Within DFT-r2SCAN, the (102) surface of K2(N3)Br (P4/mbm) (remark: on (102), nearest to N) is found to have a r²SCAN barrier height Eb for dissociative chemisorption of gaseous H2 of 1.686 eV, a r2SCAN activation energy for dissociation of adsorbed H2 of 1.76 eV and a r2SCAN TS energy for H2 dissociation relative to the gas-phase molecule and clean surface of 1.69 eV.

The (110) surface of Al5As3Se3 (Cm, No. 8) was studied in DFT-r2SCAN, where its surface energy σ equals 0.7 J/m².

CrIr3 (P63/mmc, No. 194) was studied in DFT-r2SCAN, where its maximum on-site magnetic moment equals 1.94 μB, its magnetization equals 0.21 T, its abs(P(EF)) equals 45 % and its min(E_non-FM) − EFM equals 36 meV per magnetic atom.

Within QSGW with the vertex, MgHgSn2P4 (I-4) is found to have a quasiparticle band gap from QSGW including vertex corrections of 1.37 eV and a smallest direct gap in vertex-corrected quasiparticle self-consistent GW of 1.37 eV.

Pd20Te7 (R-3) was studied in RPBE (remark: +0.95 eV on another face), where its DFT-RPBE OH adsorption energy equals 0.60 eV.

Within DFT-r2SCAN, Cr4GaAlC2 (P-6m2, No. 187) is found to have a shear modulus of elasticity of 127 GPa and an elastic modulus of 304 GPa.

Within DFT-r2SCAN, Ca3Bi2O7 (Cmc21, No. 36) is found to have a calculated band gap of 0.0 eV.

Within DFT-r2SCAN, the (0001) surface of Bi2S (P-3m1, No. 164) (remark: on the S side of (0001), next to Bi and S) is found to have a r²SCAN barrier height Eb for dissociative chemisorption of gaseous H2 of 1.172 eV, a r2SCAN TS energy for H2 dissociation relative to the gas-phase molecule and clean surface of 1.17 eV and an EFS(H2 dissociation, adjacent fragments, r²SCAN) of 0.98 eV.

Within DFT-r2SCAN, Hf6Pb2Si (P-62m, No. 189) is found to have a ρ_calc of 13.01 g/cm3, a decomposition energy ΔEd (compound minus competing phases) of -44 meV atom⁻¹, a crystal binding energy relative to isolated atoms of 5.78 eV per atom and a total density of states (TDOS) at EF of 0.37 per eV per atom.

Within DFT-HSE06, Ag2HgSiTe2Se2 (C2, No. 5) is found to have a calculated band gap of 1.0 eV.

The (023) surface of Hf3Pd3Al2 (Cmcm) was studied in DFT-r2SCAN, where its surface energy σ equals 1.8 J/m².

The (11-20) surface of Nd3MgIn2 (P-3m1) was studied in the study of a molecule's splitting in DFT (r2SCAN, on a path from the gas that only a learned potential relaxed) (remark: on (11−20)), where its r²SCAN barrier height Eb for dissociative chemisorption of gaseous H2 equals 0 eV.

Within DFT-r2SCAN, Y16TiMo15O48 (P-1, No. 2) is found to have a shear modulus of elasticity of 72 GPa and an elastic modulus of 191 GPa.

ZnNi8Co3(PO4)8 (P1, No. 1) was studied in r2SCAN+U, where its ρ_calc equals 4.33 g/cm3 and its decomposition energy ΔEd (compound minus competing phases) equals 2 meV atom⁻¹.

Within DFT-r2SCAN, spinel magnesium thiochromite is found to have a cell volume per atom of 19 A^3/atom.

In26RhN27 (F-43m, No. 216) was studied in r2SCANh, where its ρ_calc equals 6.92 g/cm3 and its decomposition energy ΔEd (compound minus competing phases) equals 103 meV atom⁻¹.

SrPdGa3 (Cmcm, No. 63) was studied in DFT (LDA), where its formation energy equals -0.7 eV per atom.

Ag8BiCd16Al7S32 (I-42m, No. 121) was studied in r2SCANh, where its magnetic moment per atom equals 0.0 μB per atom.

The (113) surface of W4Re (Fmmm, No. 69) was studied in DFT-r2SCAN, where its vacuum work function equals 4.7 eV.

Within DFT-r2SCAN, NaCl-type thorium monosulfide is found to have a formation energy of -2.0 eV per atom. As measured, it has a formation enthalpy of -418.7 kJ/mol, or -2.17 eV/atom (face-centred cubic).

Within r2SCAN+rVV10, the (110) surface of Sm3Au3Sb4 (I-43d, No. 220) is found to have a surface energy σ of 1.2 J/m².

Within r2SCAN+rVV10, chalcopyrite silver aluminium selenide (I-42d, No. 122) is found to have a Wulff shape elongation of 1.19, a particle flatness (Wulff model) of 1, a percentage area of the main crystallographic form in the equilibrium habit of 48 %, a surface energy weighted by Wulff facet area fractions of 0.55 J/m², an E_f of a 5 nm nanoparticle of -0.604 eV per atom and a sphericity (Wulff construction) of 0.925.

KNbS2 (P63/mmc) was studied in DFT-r2SCAN, where its magnetic moment per atom equals 0.0 μB per atom.

Within RPBE, the (100) surface of FeNbTe3 (P21/m) is found to have a ΔE_O (RPBE) of 1.512 eV.

Within DFT-r2SCAN, nickel monophosphide (Cmc21, No. 36) is found to have a magnetic moment per atom of 0.0 μB per atom.

YFe2Al (P63/mmc, No. 194) was studied in DFT-r2SCAN, where its surface energy weighted by Wulff facet area fractions equals 1.63 J/m², its percentage area of the main crystallographic form in the equilibrium habit equals 33 %, its particle flatness (Wulff model) equals 1, its Wulff shape elongation equals 1.051, its sphericity (Wulff construction) equals 0.97 and its E_f of a 5 nm nanoparticle equals 0.020 eV per atom.

Within r2SCAN+U, LiVO(AsO4) (P21/m) is found to have an incompressibility of 67 GPa.

Within r2SCANh, Cu2CoB2O6 (P21/c) (remark: the magnetic order is undecided) is found to have a maximum on-site magnetic moment of 2.63 μB, a magnetization of 0.00 T and a min(E_non-FM) − EFM of -4 meV per magnetic atom.

Within DFT-r2SCAN, the (10-10) surface of NbAu2 (P6/mmm, No. 191) is found to have a surface energy σ of 1.8 J/m².

The (100) surface of BaWO3 (Pm-3m, No. 221) was studied in r2SCAN+rVV10, where its surface energy σ equals 1.6 J/m².

SrY2Si3O10 (P-1, No. 2) was studied in DFT-HSE06, where its calculated Eg^dir equals 6.98 eV.

The (001) surface of CaSn2F6 (P-1) was studied in r2SCAN+rVV10, where its E_vac − E_VBM equals 5.9 eV.